Simulation summary

Crystal; Symmetry; Case; Theory; Remark; Result
Rb2HgGeSe4; I-4; -; N12-SX; -; calculated band gap 1.91 eV
Cs4TlBi3; Pmm2, No. 25; neutral Tl vacancy, 32-atom supercell, referenced to the pure elements; DFT-PBEsol; -; defect formation energy 0.71 eV
MgBi2O6; P42/mnm; Nb substituting for Mg, 1 in 4; DFT-HSE06; -; calculated gap between filled and empty levels 0.000 eV
TiMn2S6; -; neutral S vacancy (next to 2 Mn and 1 Ti) in a sheet, 27-site supercell; HISS; doubtful; electron affinity 5.48 eV
Y4CuZn2Ga; R-3m, No. 166; -; DFT-PBEsol; -; "density of states within about 0.2 eV of the Fermi level 0.963 states/eV per atom; shear modulus (Hill average) 34.93 GPa; Young's modulus (Hill average) 89.96 GPa; elastic constant C11 123.5 GPa; elastic constant C12 47.89 GPa; elastic constant C13 41.18 GPa"
Ag4SiSe4(010); Cm, No. 8; 13.2 Å thick film; DFT-HSE06; -; electron affinity 5.48 eV
Mn2CoAl; F-43m, No. 216; Sn atom occupying a Co lattice site, 1 in every 8 substituted; DFT-r2SCAN; doubtful: the run may have ended in a false, metastable or unconverged electronic or spin state; substitution energy 1.57 eV
Li3LuBr6; C2; -; r2SCAN+D4; -; "calculated widest gap near the Fermi level 4.994 eV; calculated gap between filled and empty levels 4.994 eV"
Pt2CuGa; I4/mmm; neutral Ga vacancy, 32-atom cell, from the pure elements; r2SCAN+SOC; -; defect formation energy 2.46 eV
ZrRuCoGa(110); F-43m, No. 216; 4.3 Å thick film; DFT-HSE06; -; density of states within about 0.2 eV of the Fermi level 0.437 states/eV per atom
CuAl2-type FeSn2; -; Re atom occupying a Sn lattice site, 1 in every 16 substituted; rVV10; not the ground state; "density of states within about 0.4 eV of the Fermi level 0.679 states/eV per atom; spin polarisation near the Fermi level -19.66 %; net spin moment of the cell 11.75 μB; largest spin moment on one atom 1.540 μB"
Ag2PO4; Fddd; -; BEEF-vdW; -; density of states within about 0.4 eV of the Fermi level 0.347 states/eV per atom
PtSSe; Cm, No. 8; -; HSE06+D3; -; calculated band gap 0.65 eV
ordered InAs0.2Sb0.8; C2/m, No. 12; -; SOGGA; -; density of states within about 0.4 eV of the Fermi level 0.556 states/eV per atom
MgSc4Al5(110); P4/mmm, No. 123; 8.9 Å thick film; DFT-r2SCAN; -; density of states within about 0.2 eV of the Fermi level 0.662 states/eV per atom
InCuSb; F-43m, No. 216; -; DFT-r2SCAN; doubtful; density of states within about 0.4 eV of the Fermi level 0.453 states/eV per atom
Cd3Zn2S4Te; Imm2, No. 44; neutral Zn vacancy (next to 2 S and 2 Te), 30-atom supercell, referenced to the pure elements; r2SCAN+D4; -; defect formation energy 2.48 eV
Y2FeAl4Ge2; I4/mmm; neutral Ge-on-Al antisite, 36-atom cell, from the pure elements; DFT-HSE06; doubtful: it includes the strain energy of another functional's geometry; defect formation energy 0.20 eV
hexagonal LaH3O3(0001); P6_3/m, No. 176; 9.5 Å thick film; HISS; -; calculated band gap 6.18 eV
NiZnGa; Pmmm, No. 47; neutral Ni vacancy, 36-atom supercell, referenced to the pure elements; DFT-HSE06; doubtful: it includes the strain energy of another functional's geometry; defect formation energy 1.46 eV
In2GaAl2P3Sb2; C2, No. 5; -; DFT-PBEsol; -; energy of formation -0.21 eV/atom
LaRhGe; C2/m, No. 12; -; DFT-PBEsol; -; lowest optical phonon at the zone centre (negative if imaginary) 61.74 cm⁻¹
Ta3Nb5P8; P1; neutral P vacancy (site 5 of 5), 32-atom cell, from the pure elements; r2SCAN+D3(BJ)-ATM; doubtful: it includes the strain energy of another functional's geometry; defect formation energy 4.68 eV
Zr3AlO; Cmcm; -; DFT (LDA); -; density of states within about 0.4 eV of the Fermi level 0.631 states/eV per atom
Sc3In3AlN7; R3m; Hf substituting for Sc (site 1 of 3), 1 in 9; DFT-HSE06; doubtful: it includes the strain energy of another functional's geometry; substitution energy 0.53 eV
SrHfCu4Al2; P-6m2, No. 187; neutral Hf-on-Cu antisite defect (11-fold site), 32-atom supercell, referenced to the pure elements; DFT-r2SCAN; -; defect formation energy 1.75 eV
chalcopyrite CuGaS2; I-42d, No. 122; Sb atom occupying a Cu lattice site, 1 in every 8 substituted; DFT-r2SCAN; -; "lattice constant a 5.348 Å; lattice constant c 10.83 Å; mean distance from the doped site to its 4 nearest neighbours 2.679 Å; change in volume per atom 4.085 %"
CdSnZn2Te4; I-4, No. 82; Sb atom occupying a Cd lattice site, 1 in every 4 substituted; DFT-HSE06; doubtful; substitution energy 2.51 eV
wolframite InTaO4; -; Ir atom occupying a Ta lattice site, 1 in every 4 substituted; DFT-r2SCAN; -; substitution energy 9.10 eV
MgWPt2; P4/mmm; neutral Mg vacancy, 32-atom cell, from the pure elements; DFT-r2SCAN; -; defect formation energy 1.67 eV
Sc2MnS4; C2/m, No. 12; As atom occupying a S lattice site (4-fold site), 1 in every 16 substituted; DFT-PBEsol; -; "net spin moment of the cell 0.957 μB; largest spin moment on one atom 4.001 μB"
MoPdRh7; Imm2, No. 44; -; DFT-r2SCAN; -; volume 14.0 Å³/atom